First-principles data

According to DFT-r2SCAN, tetragonal Ta₂NiRh₂Ir₃ in P4̄m2 has a calculated density of 17.50 g/cm3, a formation energy ΔE_cp relative to the most competing phases of 4 meV atom⁻¹, a crystal binding energy relative to isolated atoms of 7.26 eV per atom and a N(E_F) of 0.45 per eV per atom.
In the lab, Na2Ge2Se5 (orthorhombic, first modification) shows a density of 4 g/cm³ (experimental density). At the r2SCAN+rVV10 level, orthorhombic Na₂Ge₂Se₅ in Pna2₁ shows a calculated density of 4.11 g/cm3, a formation energy ΔE_cp relative to the most competing phases of -14 meV atom⁻¹ and a crystal binding energy relative to isolated atoms of 3.36 eV per atom.
According to DFT-r2SCAN, orthorhombic MgCdZn₂Te₂Se₂ in P2₁2₁2 has a calculated density of 5.03 g/cm3, a formation energy ΔE_cp relative to the most competing phases of 64 meV atom⁻¹ and a crystal binding energy relative to isolated atoms of 2.71 eV per atom.
At the DFT-r2SCAN level, trigonal Hf₄Cd₄InB₆ in P3m1 shows a calculated density of 10.21 g/cm3, a crystal binding energy relative to isolated atoms of 5.27 eV per atom and a N(E_F) of 0.203 per eV per atom.
At the DFT-r2SCAN level, rhombohedral Al₁₂Ge in R3̄ shows a calculated density of 3.15 g/cm3, a formation energy ΔE_cp relative to the most competing phases of 47 meV atom⁻¹, a crystal binding energy relative to isolated atoms of 3.57 eV per atom and a N(E_F) of 0.37 per eV per atom.
According to r2SCAN+rVV10, orthorhombic BiFeS₃ in Pcca has a calculated density of 5.03 g/cm3, a formation energy ΔE_cp relative to the most competing phases of 125 meV atom⁻¹ and a crystal binding energy relative to isolated atoms of 3.72 eV per atom.
Measurements on YSi (Bf, Cmcm) find a density of 4.5 g/cm³. According to r2SCAN+rVV10, YSi in I41/amd has a calculated density of 4.50 g/cm3, a formation energy ΔE_cp relative to the most competing phases of 44 meV atom⁻¹, a crystal binding energy relative to isolated atoms of 5.46 eV per atom and a N(E_F) of 0.47 per eV per atom.
At the DFT-r2SCAN level, tetragonal Ti₄Tc₄Si₇ in I4/mmm shows a calculated density of 5.93 g/cm3, a formation energy ΔE_cp relative to the most competing phases of 183 meV atom⁻¹, a crystal binding energy relative to isolated atoms of 5.68 eV per atom and a N(E_F) of 0.53 per eV per atom.
In experiments on NiAl2O4 (spinel, Fd-3m), the density is 4.5 g/cm³ (X-ray density). According to r2SCAN+U, orthorhombic NiAl₂O₄ in Pnma has a calculated density of 4.32 g/cm3 and a formation energy ΔE_cp relative to the most competing phases of 94 meV atom⁻¹.
At the DFT-PBEsol level, triclinic Cu₂₅As₂Se₁₀ in P1 shows a calculated density of 7.22 g/cm3, a formation energy ΔE_cp relative to the most competing phases of 45 meV atom⁻¹ and a N(E_F) of 0.21 per eV per atom.
At the DFT-r2SCAN level, monoclinic LiV₆Cu₇ in C2/m shows a calculated density of 7.15 g/cm3, a formation energy ΔE_cp relative to the most competing phases of 38 meV atom⁻¹, a crystal binding energy relative to isolated atoms of 4.03 eV per atom and a N(E_F) of 0.56 per eV per atom.
At the DFT-r2SCAN level, CsAcTh2Te4 in R-3m shows a calculated density of 7.36 g/cm3, a formation energy ΔE_cp relative to the most competing phases of 88 meV atom⁻¹, a crystal binding energy relative to isolated atoms of 4.58 eV per atom and a N(E_F) of 0.56 per eV per atom.